DFT results

We ran the bands' velocities (r2SCAN, with PBEsol's spin-orbit correction) on BiS$_2$Sc$_4$ (Cmcm, no. 63) and found that its plasma energy in r2SCAN, with any correction for spin-orbit coupling is 2.07 eV.
We ran the bands' velocities (r2SCAN, with PBEsol's spin-orbit correction) on CuGa$_4$Pt (P4/mmm, no. 123) and found that its plasma energy in r2SCAN, with any correction for spin-orbit coupling is 7.43 eV.
When Sb$_2$Sc$_3$Se (Immm, no. 71) is calculated with the bands' velocities (r2SCAN, with PBEsol's spin-orbit correction), the plasma energy in r2SCAN, with any correction for spin-orbit coupling is 3.70 eV.
When ScMg2Sn (P4/mmm) is calculated with the bands' velocities (r2SCAN, with PBEsol's spin-orbit correction), the plasma energy in r2SCAN, with any correction for spin-orbit coupling is 4.58 eV.
When Ca$_2$P$_3$Pt$_7$Sc (I$\bar{4}$m2, no. 119) is calculated with the bands' velocities (r2SCAN, with PBEsol's spin-orbit correction), the plasma energy in r2SCAN, with any correction for spin-orbit coupling is 2.42 eV.
When Mo$_3$Ta$_5$ (P4/mmm, no. 123) is calculated with the bands' velocities (r2SCAN, with PBEsol's spin-orbit correction), the plasma energy in r2SCAN, with any correction for spin-orbit coupling is 6.46 eV.
We ran the bands' velocities (r2SCAN, with PBEsol's spin-orbit correction) on Al$_5$Cu$_5$Th$_2$ (Pmmm, no. 47) and found that its plasma energy in r2SCAN, with any correction for spin-orbit coupling is 3.62 eV.
We ran the bands' velocities (r2SCAN, with PBEsol's spin-orbit correction) on Ir$_2$Ru (P$\bar{3}$m1, no. 164) and found that its plasma energy in r2SCAN, with any correction for spin-orbit coupling is 9.06 eV.